Crystal  System  Method  Remark  Direct non-radiative multiphonon capture cross-section for holes at 450 K, defect initially in charge state +1 [cm²]  Direct multiphonon hole capture coefficient at 300 K for the defect in charge state +1 [cm³/s]  Ea of the hole-capture cross-section σp(T) around 300 K (initial charge state q = +1) [eV]
zircon-type HfSiO4  vacant O site, net spin 0 μB at charge +2 and 1 μB at charge +1  HSE06 + one-dimensional multiphonon theory  one charge is never the lowest (negative U); one vibration describes it poorly; other routes probably dominate; depends on where the coupling is taken; such values missed their lab check badly, and real capture can be far faster  1.1e-22  9.5e-17  0.12